First-principles data

Compound; Symmetry; System; Functional; Remark; Result
Al7BN8; #8; Ba dopant on a B site, ordered alloy; hybrid DFT (HSE06); this charge state isn't settled; "Ba–N nearest-neighbour bond length for charge -1 2.46 angstrom; barium displacement from the lattice site in the -1 charge state 0.06 angstrom"
ScAl7N8; Cm; Ba on Al's site, an ordered alloy, on the 2a site with 4 N neighbours at a mean 1.91 Å; DD-RSH-CAM; -; "Ba–N nearest-neighbour bond length for charge +3 2.40 angstrom; barium displacement from the lattice site in the +3 charge state 0.03 angstrom; Ba–N nearest-neighbour bond length for charge +2 2.40 angstrom; barium displacement from the lattice site in the +2 charge state 0.15 angstrom; Ba–N nearest-neighbour bond length for charge +1 2.38 angstrom; barium displacement from the lattice site in the +1 charge state 0.18 angstrom"